Simulation summary

Crystal	Symmetry	Functional	VBM offset between the two spin channels [eV]	Fully spin-polarised energy range at the bottom of the conduction band [eV]
Cu2(OH)3Cl	Pnma	r2SCAN+U	0.07	0.09